Relaxed structures from a DFT study of interstitial H near the interface of HfO2 on Si(001)

They can include metastable forms and reference structures, such as a clean host or a free molecule. Learned potentials proposed many of the starting structures, and made any amorphous part.

A periodic cell (H5Hf39O90Si104, charge -1), relaxed in HSE06:
238
Lattice="10.8885 0 0 0 10.8885 0 -0.3885 -0.5417 31.6355" pbc="T T T"
O 6.549 9.624 0.034
O 1.204 4.123 0.302
O 1.102 9.134 0.259
Si 7.661 8.409 0.407
Si 0.153 10.453 0.39
Si 2.429 3.054 0.511
Si 5.47 10.791 0.523
Si 5.864 4.954 0.728
Si 0.011 5.183 0.659
Si 2.384 8.224 0.677
Si 7.489 3.177 0.792
Si 1.267 1.287 1.64
Si 9.336 9.493 1.727
Si 3.935 9.538 1.828
Si 4.001 4.077 1.916
Si 6.706 6.797 1.889
Si 6.611 1.363 1.959
Si 9.337 4.037 1.952
Si 1.192 6.722 1.984
Si 10.757 2.578 3.129
Si 2.57 0.016 3.163
Si 8.05 -0.032 3.176
Si 5.267 8.131 3.196
Si 10.658 8.141 3.191
Si 5.235 2.671 3.319
Si 2.615 5.403 3.278
Si 8.064 5.482 3.298
Si 1.207 3.989 4.527
Si 1.177 9.518 4.509
Si 6.659 9.497 4.528
Si 3.882 1.31 4.631
Si 9.395 1.304 4.562
Si 6.646 4.078 4.587
Si 3.929 6.797 4.61
Si 9.402 6.809 4.651
Si 5.295 -0.052 5.916
Si 10.729 -0.046 5.929
Si 8.021 2.686 5.903
Si 10.77 5.387 5.912
Si 2.531 8.159 5.905
Si 7.993 8.161 5.94
Si 2.534 2.683 5.958
Si 5.283 5.424 5.956
Si 1.178 1.322 7.296
Si 6.649 1.325 7.275
Si 9.38 4.048 7.26
Si 3.91 4.052 7.303
Si 1.211 6.765 7.289
Si 6.645 6.794 7.291
Si 3.915 9.491 7.265
Si 9.358 9.501 7.304
Si 2.56 -0.035 8.614
Si 5.282 2.68 8.642
Si 10.717 2.695 8.637
Si 8.021 5.42 8.603
Si 5.26 8.132 8.635
Si 10.714 8.119 8.643
Si 7.994 -0.03 8.662
Si 2.561 5.414 8.672
Si 3.892 1.315 9.992
Si 9.363 1.347 9.999
Si 1.181 4.04 10.019
Si 6.66 4.077 9.957
Si 3.935 6.772 10.022
Si 9.356 6.75 10.007
Si 1.211 9.493 9.97
Si 6.602 9.49 10.006
Si -0.134 -0.016 11.316
Si 8.015 2.745 11.325
Si 2.558 8.145 11.344
Si 7.943 8.082 11.338
Si 5.225 -0.041 11.365
Si 2.542 2.667 11.371
Si 5.304 5.39 11.355
Si 10.718 5.404 11.386
Si 6.578 1.425 12.604
Si 9.348 9.489 12.562
Si 3.931 4.026 12.696
Si 1.234 6.769 12.7
Si 1.189 1.316 12.768
Si 9.357 4.054 12.771
Si 6.619 6.724 12.781
Si 3.873 9.48 12.766
Si 7.979 0.037 13.781
Si 10.68 8.143 13.933
Si -0.135 2.717 14.137
Si 5.263 2.692 14.103
Si 2.634 5.408 14.057
Si 5.208 8.076 14.112
Si 2.531 -0.04 14.169
Si 7.987 5.366 14.179
Si 6.667 9.589 15.121
Si 9.234 1.31 15.269
Si 9.455 6.767 15.383
Si 1.102 9.412 15.408
Si 3.952 1.301 15.526
Si 1.296 4.092 15.472
Si 6.579 4.024 15.575
Si 3.906 6.711 15.596
Si 8.092 8.339 16.408
Si 10.302 10.588 16.542
Si 1.968 7.601 16.619
Si 5.538 -0.016 16.716
Si 7.671 2.29 16.738
Si 0.316 5.855 16.686
Si 2.887 2.957 16.84
Si 5.116 5.199 17.072
O 9.153 9.479 17.171
O 6.626 1.108 17.269
O 6.949 7.646 17.285
O 4.003 4.011 17.507
H 8.368 2.826 17.931
O 4.988 9.904 17.931
O 10.552 0.412 18
H 2.177 8.022 18.021
O 2.285 2.309 18.203
O -0.055 5.406 18.187
O 5.687 5.76 18.496
Hf 5.957 7.993 19.005
Hf 9.187 10.243 19.299
Hf 0.97 1.413 19.433
O 7.695 8.967 19.362
O 1.667 10.32 19.511
O 3.9 7.92 19.557
O 10.535 2.843 19.75
Hf 3.675 10.03 19.696
O 8.543 6.134 19.822
O 8.042 0.911 19.878
O 4.315 1.094 19.9
Hf 10.082 4.858 19.947
O 5.955 3.03 20.047
Hf 3.921 3.196 20.231
O 10.086 8.759 20.281
O 2.471 4.593 20.467
Hf 6.815 4.958 20.469
O 5.487 9.765 20.608
O 10.461 0.39 20.737
O 8.486 3.78 20.669
O 6.495 7.122 20.714
Hf 6.212 0.93 20.778
O 2.07 2.012 21.024
O 4.798 5.08 21.059
Hf 3.333 6.657 21.136
Hf 8.352 7.866 21.152
Hf 9.187 2.006 21.38
Hf 0.845 9.6 21.445
O 0.32 5.308 21.508
O 1.512 7.665 21.554
O 2.939 10.083 21.604
O 7.662 9.869 21.829
O 7.287 1.929 22.214
O 4.018 2.902 22.234
Hf 1.632 3.847 22.262
O 4.412 7.708 22.326
O 9.114 6.377 22.393
O -0.243 2.86 22.519
O 6.873 4.923 22.516
O 5.193 0.478 22.64
Hf 3.139 0.866 22.754
O 10.213 8.764 22.83
Hf 5.698 9.151 22.763
O 3.011 5.476 22.912
Hf 0.138 6.797 22.978
O 1.091 -0.154 23.17
Hf 4.969 4.562 23.232
O 7.406 7.98 23.221
O 9.265 0.777 23.334
O 2.016 2.312 23.652
Hf 8.633 9.788 23.684
O 0.841 5.078 24.034
Hf 7.818 6.036 24.008
Hf 0.196 1.521 24.06
Hf 6.712 1.486 24.121
O 1.607 7.765 24.326
O 6.737 10.37 24.322
O 5.823 3.219 24.446
O 3.252 -0.196 24.52
O 5.711 6.03 24.495
O 9.901 6.677 24.816
O 4.967 8.665 24.77
Hf 2.586 6.037 24.933
O 3.628 4.302 25.067
O 8.525 4.438 25.195
Hf 1.617 9.589 25.303
O 0.235 2.892 25.522
O 0.653 0.415 25.739
O 5.142 1.289 25.703
O 7.977 1.553 25.719
O 8.849 9.624 25.677
Hf 10.494 4.828 25.752
O 7.625 7.055 25.832
Hf 4.631 10.266 26.019
Hf 5.659 7.295 26.091
Hf 4.407 3.041 26.351
O 1.382 5.712 26.52
O 3.65 6.85 26.472
Hf 9.376 7.79 26.564
O 0.303 8.718 26.73
O 2.953 9.47 26.784
Hf 7.8 3.32 26.86
O 5.948 4.241 26.875
O 6.191 9.223 27.041
Hf 7.995 -0.106 27.278
Hf 0.482 1.831 27.339
O 2.512 2.733 27.294
O 9.774 3.418 27.344
O 9.873 6.007 27.494
O 9.794 0.523 27.843
O 7.109 1.731 27.985
O 4.397 0.289 28.058
Hf 2.308 6.71 28.092
O 6.087 6.78 28.118
O 8.869 8.923 28.192
O 1.393 0.236 28.446
O 4.726 2.991 28.698
O 7.812 4.355 28.733
O 3.665 5.342 28.693
Hf -0.081 9.749 28.668
Hf 5.836 4.919 28.868
Hf 10.1 4.644 29.012
O 1.612 8.457 28.987
O 6.95 -0.406 29.138
O 0.538 2.997 29.06
Hf 2.514 3.645 29.109
O 1.193 5.385 29.143
Hf 3.043 9.978 29.123
Hf 5.63 1.191 29.249
Hf 6.371 8.528 29.179
O 4.415 8.552 29.357
O 7.479 7.402 30.51
O 10.221 10.229 30.513
O 2.781 2.47 30.705
O 4.707 0.187 30.796
O 5.398 4.805 30.798
O 9.805 5.097 30.922
H 2.368 10.209 30.87
H 7.326 2.26 30.967
H 2.638 7.029 31.143

A periodic cell (H4Hf39O90Si104), relaxed in r2SCAN:
237
Lattice="10.8885 0 0 0 10.8885 0 -0.3885 -0.5417 31.6355" pbc="T T T"
O 1.159 4.111 0.24
O 1.302 9.3 0.152
Si 7.621 2.825 0.322
Si 7.637 8.383 0.35
Si 0.155 10.454 0.38
Si 5.351 10.692 0.42
Si 2.374 3.044 0.498
Si 10.829 5.143 0.632
Si 5.562 5.214 0.731
Si 2.368 8.173 0.675
H 6.584 3.942 0.892
Si 1.227 1.283 1.653
Si 9.316 9.461 1.673
Si 6.563 1.313 1.8
Si 9.228 3.91 1.792
Si 3.908 9.469 1.849
Si 3.892 4.072 1.933
Si 6.7 6.838 1.899
Si 1.107 6.702 1.951
Si 7.993 -0.053 3.098
Si 2.539 -0.014 3.149
Si 10.69 2.578 3.091
Si 5.231 2.638 3.228
Si 8.028 5.385 3.208
Si 5.256 8.125 3.233
Si 10.609 8.123 3.175
Si 2.541 5.425 3.285
Si 9.344 1.276 4.512
Si 1.148 3.977 4.508
Si 6.611 4.036 4.541
Si 1.141 9.495 4.494
Si 6.653 9.497 4.525
Si 3.871 1.3 4.579
Si 9.348 6.748 4.588
Si 3.897 6.78 4.612
Si 5.276 -0.052 5.898
Si 10.687 -0.063 5.899
Si 2.51 2.665 5.916
Si 7.993 2.663 5.876
Si 5.259 5.388 5.93
Si 10.728 5.374 5.898
Si 2.502 8.149 5.902
Si 7.974 8.121 5.91
Si 9.35 4.026 7.245
Si 1.154 1.303 7.264
Si 6.63 1.312 7.267
Si 3.884 4.026 7.283
Si 1.182 6.748 7.277
Si 6.621 6.767 7.27
Si 3.897 9.484 7.251
Si 9.339 9.468 7.281
Si 7.981 -0.054 8.645
Si 2.54 -0.043 8.602
Si 5.264 2.667 8.636
Si 10.703 2.679 8.621
Si 8.002 5.404 8.596
Si 5.244 8.116 8.619
Si 10.7 8.106 8.639
Si 2.543 5.397 8.657
Si 3.878 1.302 9.989
Si 9.355 1.326 9.987
Si 1.169 4.024 10.012
Si 6.646 4.062 9.958
Si 9.344 6.734 10.003
Si 3.923 6.756 10.012
Si 1.203 9.479 9.968
Si 6.592 9.47 9.998
Si -0.137 -0.026 11.318
Si 8.011 2.729 11.323
Si 2.556 8.133 11.346
Si 7.938 8.071 11.341
Si 5.221 -0.054 11.361
Si 2.536 2.66 11.375
Si 5.296 5.382 11.358
Si 10.715 5.392 11.385
Si 6.578 1.409 12.609
Si 9.348 9.477 12.569
Si 3.931 4.017 12.708
Si 1.236 6.753 12.708
Si 1.189 1.306 12.775
Si 9.359 4.041 12.774
Si 6.618 6.713 12.789
Si 3.878 9.468 12.771
Si 7.986 0.03 13.795
Si 10.687 8.134 13.943
Si 5.27 2.682 14.116
Si 2.644 5.4 14.08
Si 5.218 8.071 14.128
Si 2.542 -0.045 14.177
Si -0.128 2.712 14.152
Si 7.994 5.356 14.188
Si 6.684 9.579 15.14
Si 9.241 1.306 15.289
Si 9.468 6.752 15.398
Si 1.119 9.405 15.416
Si 3.964 1.29 15.549
Si 1.311 4.078 15.501
Si 6.594 4.011 15.592
Si 3.922 6.71 15.625
Si 8.118 8.333 16.425
Si 1.984 7.606 16.648
Si 10.331 10.592 16.55
Si 5.557 -0.025 16.738
Si 0.339 5.853 16.705
Si 7.686 2.283 16.773
Si 2.915 2.951 16.876
Si 5.146 5.195 17.095
O 9.184 9.476 17.19
O 6.641 1.098 17.314
O 6.984 7.641 17.32
O 4.033 4.007 17.554
O 10.596 0.418 18.011
H 8.387 2.83 17.961
O 5.01 9.884 17.953
H 2.17 8.036 18.052
O -0.012 5.406 18.217
O 2.349 2.309 18.266
O 5.734 5.75 18.522
Hf 5.982 7.998 19.026
Hf 9.235 10.231 19.303
O 7.724 8.982 19.394
Hf 1.004 1.398 19.457
O 1.684 10.295 19.536
O 3.919 7.893 19.571
Hf 3.69 10.005 19.701
O 10.584 2.84 19.778
O 8.588 6.15 19.838
O 8.095 0.903 19.875
O 4.345 1.067 19.919
O 5.989 3.017 20.025
Hf 10.125 4.86 19.967
Hf 3.956 3.173 20.205
O 10.123 8.746 20.3
Hf 6.843 4.956 20.44
O 2.498 4.564 20.476
O 5.503 9.731 20.616
O 8.518 3.778 20.657
O 6.527 7.125 20.734
O 10.497 0.379 20.777
Hf 6.26 0.899 20.77
O 2.102 1.977 21.059
O 4.831 5.064 21.051
Hf 3.357 6.626 21.135
Hf 8.39 7.854 21.163
Hf 9.224 2.011 21.381
O 0.364 5.288 21.537
Hf 0.874 9.588 21.473
O 1.54 7.654 21.569
O 2.967 10.077 21.63
O 7.646 9.906 21.873
O 7.323 1.945 22.183
O 4.067 2.884 22.236
Hf 1.678 3.821 22.277
O 4.438 7.68 22.328
O 9.159 6.363 22.408
O 6.92 4.947 22.491
O 5.258 0.474 22.64
O -0.207 2.837 22.552
Hf 3.212 0.873 22.745
O 10.213 8.752 22.849
Hf 5.716 9.13 22.756
O 3.055 5.444 22.928
Hf 0.183 6.78 22.993
Hf 5.035 4.538 23.221
O 7.435 7.974 23.235
O 1.102 -0.223 23.253
O 9.248 0.782 23.388
O 2.059 2.277 23.676
Hf 8.644 9.77 23.708
Hf 7.862 6.021 24.01
Hf 0.23 1.496 24.086
Hf 6.807 1.5 24.099
O 0.886 5.057 24.054
O 1.663 7.749 24.335
O 5.997 3.259 24.412
O 6.711 10.37 24.421
O 3.331 -0.231 24.496
O 5.753 6.008 24.504
O 9.961 6.672 24.831
O 4.996 8.618 24.756
Hf 2.64 6.012 24.945
O 3.692 4.263 25.091
O 8.576 4.435 25.21
Hf 1.69 9.594 25.267
O 0.278 2.879 25.539
O 5.164 1.345 25.607
O 8.896 9.634 25.699
O 0.754 0.417 25.79
O 8.028 1.535 25.758
Hf 10.549 4.825 25.765
O 7.681 7.062 25.832
Hf 4.8 10.293 25.922
Hf 5.703 7.271 26.085
Hf 4.424 3.015 26.403
O 1.441 5.687 26.547
O 3.686 6.868 26.473
Hf 9.44 7.79 26.563
O 0.384 8.721 26.727
Hf 7.838 3.304 26.847
O 3.074 9.524 26.795
O 5.979 4.209 26.902
O 6.259 9.203 27.05
Hf 8.051 -0.126 27.314
O 2.553 2.706 27.334
Hf 0.515 1.843 27.357
O 9.809 3.405 27.36
O 9.924 6.012 27.506
O 9.857 0.515 27.857
O 4.551 0.332 27.973
O 7.15 1.711 28.02
Hf 2.386 6.71 28.117
O 6.145 6.733 28.098
O 8.941 8.916 28.206
O 1.468 0.247 28.553
O 3.717 5.299 28.633
O 7.856 4.348 28.744
Hf -0.024 9.731 28.678
O 4.784 2.967 28.776
Hf 3.17 9.985 28.836
Hf 5.899 4.897 28.882
Hf 10.143 4.654 29.015
O 1.672 8.493 29.01
O 0.578 3.003 29.079
Hf 2.555 3.641 29.137
O 6.976 -0.448 29.191
O 1.25 5.396 29.181
O 4.375 8.42 29.204
Hf 6.357 8.486 29.159
Hf 5.737 1.203 29.326
O 7.476 7.335 30.468
O 10.224 10.243 30.503
O 4.421 -0.057 30.638
O 2.796 2.438 30.729
O 5.261 4.939 30.801
O 9.784 5.145 30.9
H 2.641 6.952 31.16
O 6.079 9.003 31.554

A periodic cell (H9Hf78O180Si208, charge +1), relaxed in HSE06:
475
Lattice="10.8885 10.8885 0 -10.8885 10.8885 0 -0.3885 -0.5417 31.6355" pbc="T T T"
O 1.351 9.362 0.165
O 1.358 20.241 0.161
O 1.204 4.143 0.302
O 1.187 15.002 0.311
Si -3.219 8.398 0.409
Si 7.655 8.388 0.388
Si 0.194 10.499 0.412
Si 5.386 10.712 0.446
Si 0.181 21.362 0.399
Si -5.443 10.758 0.496
Si 2.414 3.066 0.556
Si 2.428 13.962 0.611
Si -0.007 5.185 0.665
Si 2.405 8.229 0.704
Si -5.029 15.844 0.738
Si 5.861 15.858 0.747
Si 0.015 16.091 0.69
Si 2.425 19.124 0.702
Si -3.412 14.067 0.784
Si 7.463 14.067 0.769
Si 1.247 1.307 1.683
Si -1.525 9.489 1.707
Si 9.348 9.476 1.696
Si 1.257 12.201 1.723
Si -1.566 4.027 1.944
Si 3.995 4.091 1.931
Si -4.169 6.803 1.906
Si 6.712 6.795 1.893
Si -6.923 9.521 1.881
Si 3.946 9.503 1.89
Si -4.296 12.238 1.926
Si 6.554 12.221 1.865
Si 1.157 6.747 1.975
Si -1.559 14.932 1.952
Si 4.005 15.005 1.957
Si 1.181 17.648 1.99
Si 8.036 10.864 3.123
Si -0.143 2.599 3.156
Si -5.586 8.131 3.238
Si 5.3 8.12 3.235
Si -0.236 8.154 3.214
Si -8.318 10.906 3.183
Si -2.825 10.867 3.154
Si 2.575 10.898 3.204
Si -0.142 13.501 3.173
Si -0.243 19.043 3.211
Si 2.609 5.438 3.273
Si -2.821 5.473 3.307
Si 5.238 13.542 3.303
Si -5.652 13.557 3.315
Si 2.613 16.338 3.299
Si -2.826 16.37 3.309
Si 1.211 4.014 4.531
Si -4.198 9.514 4.54
Si 1.176 9.519 4.535
Si 6.684 9.511 4.53
Si 9.374 12.189 4.549
Si 1.214 14.909 4.547
Si 1.175 20.414 4.523
Si -6.949 6.814 4.64
Si 3.929 6.802 4.628
Si -7.002 12.206 4.64
Si -1.5 12.196 4.573
Si 3.892 12.206 4.648
Si -4.243 14.962 4.591
Si 6.647 14.953 4.582
Si -1.489 6.807 4.663
Si -1.49 17.698 4.665
Si -0.112 5.396 5.929
Si 2.536 8.163 5.929
Si -5.58 10.845 5.924
Si -0.162 10.849 5.945
Si 5.311 10.841 5.926
Si 10.717 10.849 5.931
Si -2.869 13.58 5.918
Si 8.021 13.574 5.911
Si -0.115 16.289 5.937
Si 2.532 19.061 5.927
Si 2.536 2.696 5.963
Si 5.284 5.419 5.965
Si -2.886 8.167 5.958
Si 8 8.171 5.955
Si 2.541 13.586 5.97
Si 5.289 16.303 5.963
Si 1.174 1.331 7.293
Si -1.505 4.05 7.266
Si 3.913 4.055 7.317
Si -4.24 6.793 7.297
Si 1.217 6.769 7.307
Si 6.646 6.797 7.296
Si -6.964 9.501 7.276
Si -1.522 9.504 7.322
Si 3.926 9.497 7.276
Si 9.365 9.505 7.319
Si -4.235 12.219 7.29
Si 1.182 12.22 7.303
Si 6.656 12.217 7.289
Si -1.506 14.941 7.273
Si 3.917 14.946 7.319
Si 1.218 17.664 7.309
Si -0.168 2.699 8.649
Si -2.86 5.423 8.614
Si -5.624 8.133 8.646
Si 5.266 8.134 8.65
Si -8.327 10.864 8.62
Si 2.567 10.861 8.624
Si -2.863 16.315 8.616
Si 2.567 5.418 8.69
Si -0.165 8.124 8.662
Si -2.889 10.862 8.677
Si 8.001 10.863 8.678
Si -5.602 13.573 8.659
Si -0.167 13.588 8.653
Si 5.289 13.571 8.658
Si 2.568 16.308 8.689
Si -0.167 19.016 8.663
Si -1.52 1.352 10.013
Si 1.187 4.043 10.03
Si -4.22 4.08 9.97
Si -6.946 6.777 10.037
Si -1.524 6.753 10.017
Si 3.942 6.776 10.037
Si -9.668 9.501 9.983
Si -4.28 9.49 10.015
Si 1.222 9.498 9.984
Si 6.61 9.492 10.017
Si -6.994 12.209 10.002
Si -1.52 12.24 10.014
Si 3.899 12.209 10.005
Si 1.189 14.933 10.032
Si -4.223 14.97 9.971
Si -1.525 17.643 10.019
Si -0.127 -0.011 11.331
Si -2.867 2.749 11.343
Si -2.937 8.085 11.349
Si -0.126 10.876 11.332
Si -2.868 13.638 11.342
Si 2.547 2.672 11.386
Si -5.577 5.392 11.372
Si -0.161 5.407 11.4
Si 5.31 5.393 11.373
Si -8.322 8.15 11.362
Si 2.567 8.149 11.364
Si 7.952 8.087 11.352
Si -5.658 10.85 11.374
Si 5.233 10.851 11.377
Si 2.549 13.56 11.386
Si -0.16 16.297 11.401
Si -1.531 9.488 12.574
Si 9.358 9.49 12.575
Si -4.306 12.313 12.615
Si 6.585 12.315 12.618
Si 3.939 4.025 12.71
Si 1.246 6.765 12.716
Si 3.942 14.914 12.71
Si 1.248 17.654 12.717
Si 1.197 1.321 12.781
Si -1.52 4.057 12.785
Si -4.258 6.726 12.792
Si 6.63 6.728 12.793
Si -7.004 9.484 12.781
Si 3.886 9.485 12.781
Si 1.198 12.208 12.781
Si -1.52 14.946 12.785
Si -2.902 10.926 13.793
Si 7.987 10.927 13.796
Si -0.198 8.143 13.942
Si -0.196 19.035 13.942
Si 2.645 5.402 14.082
Si -5.667 8.079 14.126
Si 5.222 8.08 14.128
Si -5.619 13.579 14.119
Si 5.271 13.58 14.122
Si 2.649 16.291 14.082
Si -0.126 2.721 14.156
Si -2.891 5.368 14.193
Si -8.346 10.857 14.182
Si 2.543 10.856 14.184
Si -0.125 13.609 14.156
Si -2.89 16.257 14.192
Si -4.215 9.592 15.136
Si 6.675 9.592 15.139
Si -1.648 1.317 15.283
Si -1.649 12.204 15.28
Si -1.423 6.768 15.392
Si -9.771 9.419 15.412
Si 1.117 9.415 15.411
Si -1.421 17.659 15.389
Si 1.304 4.091 15.502
Si -6.93 12.192 15.547
Si 3.962 12.192 15.548
Si 1.308 14.977 15.502
Si -4.296 4.023 15.587
Si -6.962 6.714 15.615
Si 3.921 6.714 15.612
Si -4.297 14.91 15.581
Si -2.783 8.343 16.417
Si 8.111 8.347 16.418
Si -0.57 10.593 16.541
Si 10.32 10.596 16.545
Si 1.982 7.61 16.631
Si 1.987 18.502 16.627
Si 0.327 5.864 16.7
Si -5.342 10.873 16.733
Si 5.55 10.875 16.736
Si 0.333 16.756 16.69
Si -3.213 13.175 16.754
Si 7.678 13.177 16.758
Si 2.907 2.964 16.876
Si 2.912 13.852 16.879
Si 5.138 5.197 17.084
Si 5.142 16.087 17.094
O -1.719 9.485 17.188
O 9.171 9.489 17.191
O -3.909 7.659 17.325
O 6.986 7.659 17.325
O -4.258 11.997 17.298
O 6.636 11.995 17.303
O 4.027 4.015 17.554
O 4.031 14.902 17.56
H -2.516 13.715 17.946
O -0.307 0.421 18.009
H -2.514 2.828 17.951
H 2.184 8.04 18.031
O -5.892 9.904 17.956
O 4.998 9.905 17.961
O -0.303 11.3 18.006
H 2.182 18.929 18.03
O -0.042 5.418 18.207
O -0.031 16.314 18.2
O 2.345 2.329 18.274
O 2.351 13.209 18.275
O -5.16 5.754 18.521
O 5.727 5.757 18.508
Hf -4.918 7.999 19.024
Hf 5.965 8.007 19.012
Hf -1.67 10.221 19.288
Hf 9.212 10.239 19.294
Hf 0.982 1.402 19.442
O -3.177 8.971 19.412
O 7.701 8.991 19.409
Hf 0.986 12.282 19.437
O -9.224 10.304 19.534
O 1.665 10.298 19.535
O -6.987 7.898 19.567
O 3.898 7.9 19.573
Hf -7.22 10.004 19.695
Hf 3.67 10.006 19.702
O -0.329 2.84 19.781
O -0.324 13.728 19.76
O -2.322 6.147 19.861
O -2.821 11.768 19.87
O 8.072 11.788 19.896
O -6.581 11.957 19.94
Hf -0.78 15.75 19.937
O -2.311 17.047 19.853
Hf -0.786 4.857 19.952
O 4.317 11.957 19.952
O -4.938 13.903 20.028
O 5.955 13.903 20.058
Hf -6.968 14.068 20.186
Hf 3.924 14.062 20.2
O -0.788 8.746 20.301
O -0.796 19.649 20.301
Hf -4.076 15.853 20.424
O 2.469 4.576 20.48
Hf -4.072 4.957 20.453
O 2.47 15.458 20.482
O -5.411 9.737 20.614
O 5.47 9.737 20.628
O -2.399 14.667 20.601
O -2.397 3.778 20.653
O -4.383 7.125 20.741
O 6.505 7.125 20.716
O -0.409 0.386 20.768
O -0.415 11.27 20.761
Hf -4.663 11.798 20.76
Hf 6.234 11.789 20.787
O 2.074 1.989 21.049
O 4.802 5.065 21.039
Hf 3.328 6.622 21.129
O 2.07 12.869 21.052
O 4.799 15.956 21.052
Hf 3.322 17.513 21.118
Hf -2.518 7.846 21.169
Hf -2.524 18.736 21.153
Hf -1.698 12.908 21.327
Hf -1.69 2.015 21.378
O 0.325 5.284 21.536
Hf -10.046 9.59 21.461
Hf 0.84 9.576 21.46
O 0.325 16.163 21.531
O 1.504 7.647 21.582
O -7.955 10.085 21.623
O 2.926 10.079 21.628
O 1.499 18.54 21.56
O -3.286 9.877 21.898
O 7.591 9.917 21.891
O -3.578 12.832 22.158
O 7.3 12.831 22.207
O -6.859 13.783 22.221
O 4.006 13.792 22.241
Hf 1.65 3.818 22.267
O -6.489 7.677 22.316
O 4.411 7.669 22.322
Hf 1.646 14.702 22.271
O -1.773 6.352 22.434
O -1.761 17.253 22.418
O -0.23 2.833 22.55
O -4.014 4.934 22.512
O -0.247 13.703 22.53
O -3.994 15.85 22.474
O -5.643 11.375 22.634
Hf -5.207 9.114 22.739
Hf 5.681 9.117 22.748
O 5.218 11.38 22.65
Hf -7.69 11.777 22.716
Hf 3.175 11.764 22.728
O -0.726 8.734 22.845
O -0.718 19.635 22.844
O 3.029 5.435 22.93
O 3.02 16.346 22.922
Hf 0.141 6.767 22.997
Hf 0.144 17.662 22.98
O 7.401 7.968 23.225
Hf -5.873 15.42 23.204
Hf 4.984 15.437 23.214
O -3.497 7.961 23.26
O -9.819 10.643 23.264
O 1.048 10.63 23.258
O -1.709 11.65 23.411
O 9.24 11.662 23.385
O 2.034 2.268 23.662
Hf -2.292 9.738 23.718
Hf 8.603 9.778 23.689
O 2.006 13.143 23.665
Hf -3.077 6.013 24.027
Hf 0.172 12.36 24.039
O 0.859 15.94 24.049
Hf -3.062 16.905 24.01
Hf 0.209 1.496 24.076
O 0.854 5.053 24.061
Hf -4.09 12.381 24.073
Hf 6.73 12.389 24.102
O 1.629 7.724 24.348
O 1.623 18.636 24.323
O -4.242 10.362 24.435
O 6.653 10.371 24.421
O -4.892 14.131 24.352
O 5.888 14.134 24.446
O -5.184 5.993 24.53
O 5.734 5.987 24.514
O 3.287 10.632 24.482
O -7.571 10.659 24.472
O -0.971 6.659 24.848
O -5.932 8.577 24.757
O 4.963 8.587 24.751
O -0.96 17.538 24.833
Hf 2.611 5.979 24.941
Hf 2.607 16.921 24.925
O 3.682 4.244 25.096
O 3.613 15.151 25.082
O -2.359 4.423 25.227
Hf -9.233 9.61 25.215
Hf 1.655 9.567 25.244
O -2.34 15.32 25.252
O 0.232 2.869 25.538
O 0.177 13.732 25.5
O -5.739 12.241 25.602
O 5.097 12.215 25.61
O -2.053 9.608 25.712
O 8.834 9.644 25.687
Hf -0.383 4.812 25.77
O -10.143 11.317 25.783
O 0.722 11.299 25.771
O -2.898 12.41 25.781
O 7.954 12.418 25.764
Hf -0.367 15.702 25.757
O -3.241 17.956 25.819
O -3.254 7.033 25.866
Hf -6.077 10.282 25.862
Hf 4.772 10.264 25.888
Hf -5.226 7.26 26.119
Hf 5.674 7.256 26.092
Hf -6.506 13.877 26.415
Hf 4.389 13.913 26.356
O 1.41 5.654 26.546
O -7.249 6.808 26.521
O 3.657 6.822 26.485
O 1.377 16.59 26.505
Hf -1.481 18.706 26.524
Hf -1.486 7.774 26.573
O 0.335 8.732 26.718
O -7.822 9.478 26.733
O 0.327 19.65 26.681
O 3.049 9.482 26.774
Hf -3.087 3.297 26.865
O -4.963 4.185 26.922
Hf -3.052 14.161 26.868
O -4.907 15.024 26.907
O 6.216 9.191 27.047
O -4.675 9.189 27.056
Hf 0.481 1.831 27.349
O 2.508 2.687 27.346
Hf -2.869 10.757 27.325
Hf 8.005 10.767 27.302
Hf 0.497 12.669 27.275
O -1.113 3.393 27.364
O 2.446 13.619 27.357
O -1.013 14.312 27.413
O -0.985 5.999 27.517
O -1.017 16.951 27.537
O -1.068 0.498 27.854
O -6.389 11.199 27.939
O 4.496 11.197 27.95
O -1.047 11.386 27.856
O 7.101 12.599 28.036
Hf 2.337 6.653 28.109
O 6.114 6.717 28.111
O -3.73 12.603 28.069
Hf 2.286 17.48 28.104
O -4.811 6.745 28.151
O -1.964 8.911 28.225
O 8.892 8.912 28.192
O -9.459 11.087 28.541
O 1.449 11.105 28.524
O -3.064 4.339 28.743
O 3.688 5.274 28.68
Hf -0.058 9.718 28.691
Hf -7.788 9.895 28.701
O 3.667 16.169 28.741
Hf -0.085 20.609 28.677
Hf 3.134 9.911 28.792
O -6.158 13.83 28.754
O 4.697 13.829 28.776
O -3.033 15.244 28.751
Hf -5.023 4.895 28.904
Hf -5.07 15.765 28.88
O 1.629 19.289 28.926
Hf -0.782 4.63 29.03
O 1.645 8.45 28.976
Hf -0.953 15.611 29.022
O 0.534 2.973 29.085
O 1.174 16.053 29.062
Hf 2.502 3.604 29.165
O 1.218 5.356 29.183
O 4.393 8.444 29.247
Hf -4.527 8.495 29.213
Hf 6.374 8.473 29.173
O -3.934 10.443 29.17
O 6.936 10.44 29.174
Hf 2.59 14.471 29.179
O -6.489 8.54 29.34
Hf -5.247 12.04 29.283
Hf 5.642 12.036 29.281
O 0.453 13.65 29.266
H 0.377 13.031 29.996
O -3.398 7.373 30.515
O 7.504 7.371 30.493
O 10.23 10.219 30.515
O -0.607 10.307 30.527
O 4.465 10.867 30.667
O -8.12 13.321 30.75
O -5.508 4.822 30.816
O -6.303 10.99 30.755
O 2.739 13.285 30.78
O -5.475 15.708 30.804
O -1.094 5.104 30.923
H -3.591 13.171 30.945
H 7.271 13.192 30.922
O -1.044 16.049 30.944
H 2.667 7.015 31.182
H 2.664 17.889 31.176
O 6.107 9.022 31.59
O -4.74 9.056 31.63
